Computed values

[HSE06] Ga4Al2As3P3 (P3m1): calculated smallest direct gap = 2.056 eV
[TASK] SnHf4S9Se (#156), 6 GPa: calculated smallest direct gap = 2.115 eV
[TASK] Bi2CdS4 (#166), uniaxial strain ∥ [1-100]: -1.5%: calculated smallest direct gap = 2.065 eV
[RS-DDH] HgRb2Cs2Sb2 (#166), (0001) biaxial strain, ε = +1%: calculated smallest direct gap = 1.731 eV
[GW (G₀W₀@HSE06)] CsSbN2 (#227), 2 GPa: calculated smallest direct gap = 2.309 eV
[DD-r2SCANH] C12H8AgN5O3 (C2), at 1.5 GPa: calculated smallest direct gap = 4.808 eV
[LDA] Zn2Ba4PNAs2 (#6): calculated smallest direct gap = 0.347 eV
[PBEsol] Ca4PSe2Cl (#139): calculated smallest direct gap = 1.415 eV